Relaxed structures from a DFT study of W(NtBu)2(NMe2)2 adsorbed on bare TiN(111), ending in Ti

They can include metastable forms and reference structures, such as a clean host or a free molecule. Learned potentials proposed many of the starting structures, and made any amorphous part.

A slab (C12H30N61O19Ti76W, net moment 9.2 μB), relaxed in r2SCAN+rVV10 with the first 76 atoms held:
199
Lattice="13.0203 0 0 -6.5102 11.2759 0 0 0 32" pbc="T T F"
O 1.713 0.198 5
O 6.853 0.791 5
O 11.992 1.385 5
O 4.112 1.978 5
O 9.251 2.572 5
O 1.371 3.165 5
O 6.51 3.759 5
O -1.371 4.352 5
O 3.769 4.946 5
O 8.909 5.539 5
O 1.028 6.133 5
O 6.168 6.726 5
O -1.713 7.319 5
O 3.426 7.913 5
O -4.454 8.506 5
O 0.685 9.1 5
O 5.825 9.693 5
O -2.056 10.287 5
O 3.084 10.88 5
Ti 3.426 0.396 5.95
Ti 8.566 0.989 5.95
Ti 0.685 1.583 5.95
Ti 5.825 2.176 5.95
Ti 10.964 2.769 5.95
Ti 3.084 3.363 5.95
Ti 8.223 3.957 5.95
Ti 0.343 4.55 5.95
Ti 5.482 5.143 5.95
Ti -2.398 5.737 5.95
Ti 2.741 6.33 5.95
Ti 7.881 6.924 5.95
Ti 0 7.517 5.95
Ti 5.14 8.111 5.95
Ti -2.741 8.704 5.95
Ti 2.398 9.298 5.95
Ti -5.482 9.891 5.95
Ti -0.343 10.485 5.95
Ti 4.797 11.078 5.95
N 0 0 7.17
N 5.14 0.594 7.17
N 10.279 1.187 7.17
N 2.398 1.78 7.17
N 7.538 2.374 7.17
N -0.343 2.967 7.17
N 4.797 3.561 7.17
N 9.937 4.154 7.17
N 2.056 4.748 7.17
N 7.195 5.341 7.17
N -0.685 5.935 7.17
N 4.454 6.528 7.17
N -3.426 7.122 7.17
N 1.713 7.715 7.17
N 6.853 8.309 7.17
N -1.028 8.902 7.17
N 4.112 9.495 7.17
N -3.769 10.089 7.17
N 1.371 10.682 7.17
Ti 1.713 0.198 8.389
Ti 6.853 0.791 8.389
Ti 11.992 1.385 8.389
Ti 4.112 1.978 8.389
Ti 9.251 2.572 8.389
Ti 1.371 3.165 8.389
Ti 6.51 3.759 8.389
Ti -1.371 4.352 8.389
Ti 3.769 4.946 8.389
Ti 8.909 5.539 8.389
Ti 1.028 6.133 8.389
Ti 6.168 6.726 8.389
Ti -1.713 7.319 8.389
Ti 3.426 7.913 8.389
Ti -4.454 8.506 8.389
Ti 0.685 9.1 8.389
Ti 5.825 9.693 8.389
Ti -2.056 10.287 8.389
Ti 3.084 10.88 8.389
N 3.425 0.397 9.621
N 8.573 0.996 9.62
N 0.686 1.585 9.633
N 5.822 2.181 9.623
N 10.965 2.772 9.633
N 3.083 3.366 9.628
N 8.222 3.962 9.622
N 0.344 4.545 9.623
N 5.473 5.149 9.63
N -2.403 5.732 9.624
N 2.739 6.331 9.633
N 7.884 6.925 9.623
N 0.007 7.518 9.62
N 5.136 8.107 9.633
N -2.736 8.698 9.626
N 2.403 9.298 9.627
N -5.483 9.891 9.624
N -0.34 10.488 9.617
N 4.796 11.08 9.63
Ti 5.141 0.592 10.848
Ti -0.706 5.936 10.827
Ti 10.285 1.203 10.87
Ti 2.412 1.789 10.869
Ti 7.534 2.385 10.854
Ti -0.343 2.962 10.873
Ti 4.791 3.55 10.868
Ti 9.925 4.162 10.886
Ti 2.061 4.745 10.864
Ti 7.179 5.351 10.851
Ti 4.426 6.533 10.894
Ti -3.42 7.109 10.879
Ti 1.742 7.727 10.871
Ti 6.852 8.305 10.863
Ti -1.019 8.908 10.85
Ti 4.115 9.5 10.869
Ti -3.764 10.086 10.862
Ti 1.379 10.688 10.862
Ti -6.505 11.273 10.864
N 1.029 6.108 12.011
N 1.715 0.201 12.072
N 6.856 0.803 12.06
N 11.99 1.389 12.086
N 4.11 1.985 12.089
N 9.255 2.58 12.081
N 1.38 3.148 12.091
N 6.506 3.765 12.064
N -1.402 4.342 12.067
N 3.757 4.958 12.117
N 8.923 5.544 12.101
N 6.168 6.731 12.072
N -1.725 7.304 12.079
N 3.422 7.915 12.15
N -4.443 8.505 12.083
N 0.702 9.129 12.059
N 5.829 9.695 12.081
N -2.057 10.285 12.065
N 3.087 10.883 12.081
Ti 0.014 7.463 13.111
Ti 3.428 0.396 13.174
Ti 8.562 1 13.183
Ti 0.676 1.556 13.217
Ti 5.828 2.178 13.174
Ti 8.209 3.97 13.179
Ti 0.311 4.54 13.219
Ti 5.51 5.158 13.176
Ti 7.899 6.919 13.2
Ti 5.173 8.106 13.191
Ti -2.729 8.708 13.206
Ti 2.383 9.314 13.234
Ti -5.474 9.889 13.21
Ti -0.351 10.51 13.168
Ti 4.8 11.079 13.197
Ti 10.965 2.769 13.278
Ti 3.019 3.456 13.253
Ti -2.273 5.712 13.341
Ti 2.621 6.329 13.402
N 1.808 4.62 14.722
H 3.791 2.522 14.995
H 9.751 2.907 15.005
N -1.245 4.887 14.999
H 1.664 1.744 15.123
H 1.287 9.075 15.071
W 0.335 6.182 15.244
H 3.127 9.282 15.222
N 2.382 7.276 15.421
H 11.371 2.215 15.499
H 0.212 2.763 15.542
H 9.147 5.267 15.504
H -2.389 7.955 15.493
C 2.214 8.705 15.574
C 1.219 2.479 15.843
C 10.546 2.882 15.803
C 3.574 3.202 15.862
C 2.134 3.716 15.91
H 4.321 3.995 15.876
H 4.399 7.603 15.993
H -1.44 9.391 15.99
H 3.878 5.929 16.078
C -2.024 4.292 16.152
C 3.548 6.95 16.246
C -1.72 8.361 16.271
C 9.756 5.152 16.415
N -0.566 7.506 16.434
H 10.036 2.371 16.621
H 2.105 9.035 16.613
H 3.762 2.536 16.709
H 1.175 1.926 16.785
H -2.975 6.147 16.753
H 9.119 4.693 17.176
H -2.317 8.421 17.193
C 1.997 4.386 17.292
H 3.34 7.095 17.319
H 1.119 5.027 17.362
H -0.432 3.533 17.452
C -1.273 4.219 17.484
H 2.871 4.981 17.531
C 0.03 7.735 17.741
H -0.926 5.207 17.788
H 0.974 7.193 17.843
H 0.235 8.803 17.905
H 1.902 3.617 18.062
H -1.96 3.86 18.254
H -0.638 7.407 18.551

A slab (C12H30N61O19Ti76W, net moment 11.9 μB), relaxed in r2SCAN+rVV10 with the first 76 atoms held:
199
Lattice="13.0203 0 0 -6.5102 11.2759 0 0 0 32" pbc="T T F"
O 1.713 0.198 5
O 6.853 0.791 5
O 11.992 1.385 5
O 4.112 1.978 5
O 9.251 2.572 5
O 1.371 3.165 5
O 6.51 3.759 5
O -1.371 4.352 5
O 3.769 4.946 5
O 8.909 5.539 5
O 1.028 6.133 5
O 6.168 6.726 5
O -1.713 7.319 5
O 3.426 7.913 5
O -4.454 8.506 5
O 0.685 9.1 5
O 5.825 9.693 5
O -2.056 10.287 5
O 3.084 10.88 5
Ti 3.426 0.396 5.95
Ti 8.566 0.989 5.95
Ti 0.685 1.583 5.95
Ti 5.825 2.176 5.95
Ti 10.964 2.769 5.95
Ti 3.084 3.363 5.95
Ti 8.223 3.957 5.95
Ti 0.343 4.55 5.95
Ti 5.482 5.143 5.95
Ti -2.398 5.737 5.95
Ti 2.741 6.33 5.95
Ti 7.881 6.924 5.95
Ti 0 7.517 5.95
Ti 5.14 8.111 5.95
Ti -2.741 8.704 5.95
Ti 2.398 9.298 5.95
Ti -5.482 9.891 5.95
Ti -0.343 10.485 5.95
Ti 4.797 11.078 5.95
N 0 0 7.17
N 5.14 0.594 7.17
N 10.279 1.187 7.17
N 2.398 1.78 7.17
N 7.538 2.374 7.17
N -0.343 2.967 7.17
N 4.797 3.561 7.17
N 9.937 4.154 7.17
N 2.056 4.748 7.17
N 7.195 5.341 7.17
N -0.685 5.935 7.17
N 4.454 6.528 7.17
N -3.426 7.122 7.17
N 1.713 7.715 7.17
N 6.853 8.309 7.17
N -1.028 8.902 7.17
N 4.112 9.495 7.17
N -3.769 10.089 7.17
N 1.371 10.682 7.17
Ti 1.713 0.198 8.389
Ti 6.853 0.791 8.389
Ti 11.992 1.385 8.389
Ti 4.112 1.978 8.389
Ti 9.251 2.572 8.389
Ti 1.371 3.165 8.389
Ti 6.51 3.759 8.389
Ti -1.371 4.352 8.389
Ti 3.769 4.946 8.389
Ti 8.909 5.539 8.389
Ti 1.028 6.133 8.389
Ti 6.168 6.726 8.389
Ti -1.713 7.319 8.389
Ti 3.426 7.913 8.389
Ti -4.454 8.506 8.389
Ti 0.685 9.1 8.389
Ti 5.825 9.693 8.389
Ti -2.056 10.287 8.389
Ti 3.084 10.88 8.389
N 3.421 0.401 9.629
N 8.569 0.986 9.621
N 0.684 1.584 9.637
N 5.822 2.179 9.624
N 10.969 2.768 9.625
N 3.079 3.359 9.634
N 8.226 3.959 9.619
N 0.344 4.546 9.632
N 5.48 5.14 9.625
N -2.395 5.739 9.623
N 2.739 6.328 9.624
N 7.88 6.926 9.622
N 0 7.515 9.626
N 5.139 8.113 9.622
N -2.741 8.709 9.622
N 2.4 9.299 9.626
N -5.484 9.898 9.629
N -0.342 10.487 9.625
N 4.803 11.079 9.63
Ti 0.001 0.015 10.891
Ti 5.133 0.6 10.861
Ti 10.283 1.183 10.867
Ti 2.404 1.775 10.89
Ti 7.544 2.377 10.851
Ti -0.349 2.97 10.88
Ti 4.777 3.554 10.877
Ti 9.943 4.16 10.853
Ti 2.057 4.76 10.871
Ti 7.196 5.341 10.857
Ti -0.679 5.927 10.875
Ti 4.457 6.529 10.855
Ti -3.428 7.13 10.857
Ti 1.713 7.712 10.863
Ti 6.853 8.312 10.855
Ti -1.029 8.905 10.861
Ti 4.115 9.497 10.871
Ti -3.767 10.09 10.866
Ti 1.37 10.685 10.859
N 1.706 0.208 12.1
N 6.856 0.79 12.063
N 11.993 1.384 12.108
N 4.11 1.976 12.136
N 9.251 2.572 12.064
N 1.364 3.159 12.062
N 6.511 3.763 12.062
N -1.372 4.358 12.098
N 3.766 4.937 12.092
N 8.906 5.543 12.067
N 1.03 6.132 12.103
N 6.173 6.727 12.067
N -1.714 7.324 12.071
N 3.429 7.916 12.069
N -4.452 8.508 12.072
N 0.686 9.101 12.07
N 5.825 9.695 12.08
N -2.054 10.288 12.077
N 3.086 10.881 12.083
Ti 3.428 0.369 13.212
Ti 8.559 0.992 13.198
Ti 5.876 2.182 13.17
Ti 10.939 2.773 13.173
Ti 8.226 3.953 13.195
Ti 5.497 5.161 13.192
Ti -2.423 5.757 13.185
Ti 2.771 6.335 13.189
Ti 7.885 6.926 13.201
Ti -0.004 7.542 13.203
Ti 5.141 8.092 13.192
Ti -2.739 8.702 13.206
Ti 2.397 9.291 13.198
Ti -5.469 9.873 13.189
Ti -0.334 10.481 13.198
Ti 0.654 1.61 13.316
Ti 3.029 3.364 13.279
Ti 0.367 4.547 13.255
Ti 4.789 11.062 13.251
H 4.584 0.97 15.078
H 5.697 10.441 15.082
H 2.77 0.709 15.224
H 10.967 0.532 15.307
N 3.404 2.745 15.331
N 0.009 4.816 15.376
N 0.397 1.684 15.456
H -0.276 6.918 15.547
C 3.628 1.325 15.571
H -1.714 3.577 15.576
H 5.444 3.214 15.713
W 1.392 3.264 15.734
H -2.034 5.336 15.656
H 1.436 6.37 15.655
C 5.224 11.164 15.792
C -1.32 4.535 15.931
H 4.303 4.557 15.942
C 0.407 6.121 15.918
C 4.437 3.482 16.076
H -5.119 10.567 16.206
C -0.21 0.749 16.447
H 4.697 10.546 16.52
H 3.749 1.071 16.631
H -1.298 4.494 17.029
H 0.323 6.131 17.013
C -5.632 11.107 17.009
H 4.382 3.239 17.144
H 11.271 2.059 17.254
N 1.646 3.65 17.46
H 1.613 0.415 17.565
C 12.134 1.491 17.603
H 6.949 10.367 17.682
H -0.181 2.17 18.075
H 2.449 6.115 18.21
H 11.783 0.771 18.346
H 3.849 5.046 18.323
C 1.952 4.085 18.802
C 2.893 5.298 18.78
H 0.166 5.312 19.018
H 3.534 2.615 19.068
C 0.654 4.479 19.524
H 1.936 2.062 19.59
C 2.608 2.922 19.558
H -0.043 3.642 19.566
H 3.08 5.648 19.797
H 0.88 4.788 20.547
H 2.844 3.218 20.583

A slab (C12H30N61O19Ti76W, net moment 2.6 μB), relaxed in r2SCAN+rVV10 with the first 76 atoms held:
199
Lattice="13.0203 0 0 -6.5102 11.2759 0 0 0 32" pbc="T T F"
O 1.713 0.198 5
O 6.853 0.791 5
O 11.992 1.385 5
O 4.112 1.978 5
O 9.251 2.572 5
O 1.371 3.165 5
O 6.51 3.759 5
O -1.371 4.352 5
O 3.769 4.946 5
O 8.909 5.539 5
O 1.028 6.133 5
O 6.168 6.726 5
O -1.713 7.319 5
O 3.426 7.913 5
O -4.454 8.506 5
O 0.685 9.1 5
O 5.825 9.693 5
O -2.056 10.287 5
O 3.084 10.88 5
Ti 3.426 0.396 5.95
Ti 8.566 0.989 5.95
Ti 0.685 1.583 5.95
Ti 5.825 2.176 5.95
Ti 10.964 2.769 5.95
Ti 3.084 3.363 5.95
Ti 8.223 3.957 5.95
Ti 0.343 4.55 5.95
Ti 5.482 5.143 5.95
Ti -2.398 5.737 5.95
Ti 2.741 6.33 5.95
Ti 7.881 6.924 5.95
Ti 0 7.517 5.95
Ti 5.14 8.111 5.95
Ti -2.741 8.704 5.95
Ti 2.398 9.298 5.95
Ti -5.482 9.891 5.95
Ti -0.343 10.485 5.95
Ti 4.797 11.078 5.95
N 0 0 7.17
N 5.14 0.594 7.17
N 10.279 1.187 7.17
N 2.398 1.78 7.17
N 7.538 2.374 7.17
N -0.343 2.967 7.17
N 4.797 3.561 7.17
N 9.937 4.154 7.17
N 2.056 4.748 7.17
N 7.195 5.341 7.17
N -0.685 5.935 7.17
N 4.454 6.528 7.17
N -3.426 7.122 7.17
N 1.713 7.715 7.17
N 6.853 8.309 7.17
N -1.028 8.902 7.17
N 4.112 9.495 7.17
N -3.769 10.089 7.17
N 1.371 10.682 7.17
Ti 1.713 0.198 8.389
Ti 6.853 0.791 8.389
Ti 11.992 1.385 8.389
Ti 4.112 1.978 8.389
Ti 9.251 2.572 8.389
Ti 1.371 3.165 8.389
Ti 6.51 3.759 8.389
Ti -1.371 4.352 8.389
Ti 3.769 4.946 8.389
Ti 8.909 5.539 8.389
Ti 1.028 6.133 8.389
Ti 6.168 6.726 8.389
Ti -1.713 7.319 8.389
Ti 3.426 7.913 8.389
Ti -4.454 8.506 8.389
Ti 0.685 9.1 8.389
Ti 5.825 9.693 8.389
Ti -2.056 10.287 8.389
Ti 3.084 10.88 8.389
N 3.431 0.398 9.627
N 8.563 0.987 9.632
N 0.689 1.579 9.621
N 5.827 2.177 9.633
N 10.962 2.768 9.62
N 3.089 3.363 9.623
N 8.227 3.958 9.625
N 0.348 4.553 9.624
N 5.484 5.149 9.623
N -2.396 5.739 9.629
N 2.739 6.333 9.631
N 7.884 6.928 9.62
N 0.004 7.52 9.629
N 5.13 8.113 9.626
N -2.741 8.704 9.628
N 2.392 9.296 9.632
N -5.48 9.895 9.62
N -0.345 10.484 9.63
N 4.788 11.075 9.63
Ti -0.341 2.966 10.847
Ti 6.844 8.323 10.838
Ti 5.13 0.594 10.872
Ti 10.265 1.207 10.871
Ti 2.414 1.784 10.866
Ti 7.555 2.381 10.871
Ti 4.804 3.581 10.856
Ti 9.942 4.156 10.862
Ti 2.079 4.745 10.866
Ti 7.206 5.347 10.855
Ti -0.681 5.932 10.861
Ti 4.435 6.511 10.867
Ti -3.427 7.118 10.858
Ti 1.718 7.713 10.873
Ti -1.043 8.889 10.869
Ti 4.092 9.491 10.873
Ti -3.759 10.1 10.856
Ti 1.372 10.691 10.868
Ti 6.497 11.269 10.852
N 6.176 6.741 12.012
N -4.454 8.516 12.028
N 0.692 9.102 12.038
N 1.713 0.206 12.065
N 6.852 0.818 12.077
N 11.983 1.377 12.065
N 4.107 1.97 12.081
N 9.248 2.575 12.132
N 1.373 3.161 12.065
N 6.512 3.768 12.079
N -1.372 4.354 12.073
N 3.78 4.945 12.142
N 8.911 5.556 12.095
N 1.039 6.107 12.075
N -1.713 7.314 12.099
N 3.433 7.919 12.1
N 5.801 9.689 12.058
N -2.068 10.28 12.111
N 3.088 10.867 12.1
Ti 0.667 1.587 13.181
Ti 5.785 2.199 13.169
Ti 10.987 2.77 13.175
Ti 3.087 3.33 13.177
Ti 8.222 3.991 13.179
Ti 0.328 4.516 13.174
Ti 5.54 5.205 13.195
Ti -2.396 5.747 13.194
Ti 2.694 6.401 13.244
Ti 7.89 6.993 13.25
Ti 0.022 7.56 13.244
Ti 5.17 8.109 13.179
Ti -5.488 9.879 13.199
Ti -0.299 10.458 13.211
Ti 4.82 11.053 13.186
Ti 3.386 0.315 13.277
Ti 8.533 0.895 13.254
Ti -2.775 8.708 13.268
Ti 2.359 9.276 13.335
H 6.149 6.778 14.369
N -3.757 9.969 14.643
N 1.189 10.699 14.747
H 7.924 2.202 14.839
H 2.605 4.962 14.79
N 1.593 7.538 14.789
C -4.633 8.819 14.857
H 9.623 1.396 15.022
H 3.989 6.221 15.028
H 7.271 9.197 14.989
W 0.223 8.949 15.314
H 3.504 0.489 15.521
C 8.626 1.605 15.513
C 3.119 5.698 15.497
H 0.439 5.244 15.785
H -4.486 8.32 15.813
C -3.495 10.808 15.812
H 6.002 1.259 15.913
H -2.518 7.344 15.867
C 7.954 0.315 15.957
C 2.065 6.684 15.978
H 8.855 2.288 16.329
H 3.529 5.069 16.284
H -4.429 11.068 16.319
H 3.316 10.63 16.431
H -2.795 10.308 16.489
C 6.625 0.688 16.613
C 0.92 5.858 16.557
H 3.455 8.204 16.638
N -1.016 8.482 16.8
C -2.191 7.631 16.866
C 2.397 10.929 16.944
H -0.458 11.078 16.897
H 0.153 6.498 16.985
C 2.697 7.544 17.064
H 1.303 5.186 17.328
H -1.972 6.708 17.425
H -3.013 8.134 17.398
H 1.956 10.044 17.395
H 6.792 1.296 17.506
H 1.939 8.138 17.573
H 9.158 0.347 17.75
H 3.165 6.906 17.817
C -0.652 8.843 18.165
H 0.234 9.478 18.201
H -1.469 9.392 18.656
H -0.451 7.947 18.771

A slab (C12H30N61O19Ti76W, net moment 1.5 μB), relaxed in rev-vdW-DF2 with the first 76 atoms held:
199
Lattice="13.0385 0 0 -6.5193 11.2917 0 0 0 32.0448" pbc="T T F"
O 1.715 0.198 5.007
O 6.863 0.792 5.007
O 12.009 1.387 5.007
O 4.118 1.981 5.007
O 9.264 2.576 5.007
O 1.373 3.169 5.007
O 6.519 3.764 5.007
O -1.373 4.358 5.007
O 3.774 4.953 5.007
O 8.921 5.547 5.007
O 1.029 6.142 5.007
O 6.177 6.735 5.007
O -1.715 7.329 5.007
O 3.431 7.924 5.007
O -4.46 8.518 5.007
O 0.686 9.113 5.007
O 5.833 9.707 5.007
O -2.059 10.301 5.007
O 3.088 10.895 5.007
Ti 3.431 0.397 5.958
Ti 8.578 0.99 5.958
Ti 0.686 1.585 5.958
Ti 5.833 2.179 5.958
Ti 10.979 2.773 5.958
Ti 3.088 3.368 5.958
Ti 8.234 3.962 5.958
Ti 0.344 4.556 5.958
Ti 5.49 5.15 5.958
Ti -2.401 5.745 5.958
Ti 2.745 6.339 5.958
Ti 7.892 6.934 5.958
Ti 0 7.527 5.958
Ti 5.147 8.122 5.958
Ti -2.745 8.716 5.958
Ti 2.401 9.311 5.958
Ti -5.49 9.905 5.958
Ti -0.344 10.5 5.958
Ti 4.804 11.094 5.958
N 0 0 7.18
N 5.147 0.595 7.18
N 10.293 1.189 7.18
N 2.401 1.782 7.18
N 7.549 2.377 7.18
N -0.344 2.971 7.18
N 4.804 3.566 7.18
N 9.951 4.16 7.18
N 2.059 4.755 7.18
N 7.205 5.348 7.18
N -0.686 5.943 7.18
N 4.46 6.537 7.18
N -3.431 7.132 7.18
N 1.715 7.726 7.18
N 6.863 8.321 7.18
N -1.029 8.915 7.18
N 4.118 9.508 7.18
N -3.774 10.103 7.18
N 1.373 10.697 7.18
Ti 1.715 0.198 8.401
Ti 6.863 0.792 8.401
Ti 12.009 1.387 8.401
Ti 4.118 1.981 8.401
Ti 9.264 2.576 8.401
Ti 1.373 3.169 8.401
Ti 6.519 3.764 8.401
Ti -1.373 4.358 8.401
Ti 3.774 4.953 8.401
Ti 8.921 5.547 8.401
Ti 1.029 6.142 8.401
Ti 6.177 6.735 8.401
Ti -1.715 7.329 8.401
Ti 3.431 7.924 8.401
Ti -4.46 8.518 8.401
Ti 0.686 9.113 8.401
Ti 5.833 9.707 8.401
Ti -2.059 10.301 8.401
Ti 3.088 10.895 8.401
N 3.431 0.393 9.634
N 8.586 0.998 9.633
N 0.688 1.587 9.643
N 5.83 2.186 9.634
N 10.979 2.776 9.644
N 3.089 3.369 9.639
N 8.232 3.967 9.633
N 0.346 4.548 9.632
N 5.481 5.155 9.642
N -2.41 5.741 9.634
N 2.745 6.339 9.645
N 7.893 6.936 9.634
N 0.007 7.529 9.629
N 5.143 8.12 9.643
N -2.743 8.709 9.64
N 2.408 9.313 9.638
N -5.489 9.906 9.638
N -0.339 10.504 9.63
N 4.803 11.098 9.643
Ti -0.706 5.935 10.83
Ti 5.149 0.597 10.859
Ti 10.3 1.211 10.887
Ti 2.42 1.787 10.881
Ti 7.548 2.388 10.868
Ti -0.345 2.959 10.883
Ti 4.797 3.554 10.884
Ti 9.932 4.164 10.895
Ti 2.069 4.751 10.873
Ti 7.193 5.36 10.864
Ti 4.439 6.542 10.901
Ti -3.43 7.12 10.896
Ti 1.744 7.74 10.88
Ti 6.857 8.319 10.874
Ti -1.023 8.928 10.854
Ti 4.123 9.517 10.883
Ti -3.767 10.096 10.886
Ti 1.386 10.699 10.877
Ti -6.512 11.29 10.878
N 1.034 6.114 12.023
N 1.722 0.2 12.099
N 6.866 0.801 12.089
N 12.007 1.394 12.119
N 4.114 1.991 12.127
N 9.27 2.587 12.123
N 1.38 3.151 12.103
N 6.511 3.774 12.093
N -1.403 4.347 12.069
N 3.764 4.968 12.132
N 8.936 5.552 12.131
N 6.175 6.742 12.103
N -1.732 7.309 12.088
N -4.445 8.515 12.116
N 0.705 9.143 12.096
N 5.837 9.707 12.115
N -2.059 10.294 12.099
N 3.093 10.902 12.105
N 3.426 7.922 12.162
Ti 0.008 7.463 13.083
Ti 3.434 0.395 13.18
Ti 8.57 0.994 13.186
Ti 0.683 1.564 13.22
Ti 5.839 2.182 13.187
Ti 8.21 3.978 13.184
Ti 0.317 4.548 13.23
Ti 5.506 5.174 13.186
Ti 7.904 6.935 13.199
Ti 5.163 8.115 13.204
Ti -5.48 9.908 13.21
Ti -0.355 10.532 13.173
Ti 4.802 11.093 13.199
Ti 10.994 2.801 13.295
Ti 3.011 3.477 13.27
Ti -2.286 5.714 13.326
Ti -2.706 8.697 13.259
Ti 2.404 9.314 13.252
Ti 2.621 6.329 13.409
N 1.805 4.629 14.744
H 3.831 2.546 14.972
H 9.698 2.904 14.982
N -1.296 4.869 14.985
H 1.17 9.147 14.991
H 1.713 1.73 15.097
H -1.621 9.245 15.136
W 0.279 6.214 15.227
H -2.692 7.75 15.264
H 3.007 9.375 15.266
N 2.263 7.346 15.427
H 11.332 2.188 15.454
H 0.231 2.727 15.535
H 9.112 5.27 15.55
C 2.073 8.777 15.562
C 1.253 2.456 15.835
C 10.506 2.866 15.781
C 3.606 3.234 15.848
C -1.927 8.374 15.826
C 2.148 3.713 15.921
H 4.333 4.057 15.85
C -2.063 4.268 16.149
H 3.75 6.008 16.145
H 4.251 7.703 16.105
N -0.802 7.591 16.238
C 3.396 7.028 16.313
C 9.743 5.136 16.453
H 10 2.335 16.602
H 1.883 9.114 16.599
H 3.834 2.566 16.696
H -2.469 8.844 16.666
H 1.218 1.882 16.775
H -2.99 6.132 16.803
H 9.118 4.667 17.23
C 2.004 4.365 17.319
H 1.179 5.092 17.348
H -0.432 3.482 17.401
H 3.12 7.154 17.382
C -1.279 4.17 17.467
H 2.921 4.885 17.612
C -0.402 7.886 17.613
H -0.917 5.159 17.781
H -0.191 8.964 17.756
H 0.512 7.329 17.875
H 1.804 3.595 18.079
H -1.951 3.797 18.256
H -1.189 7.603 18.339
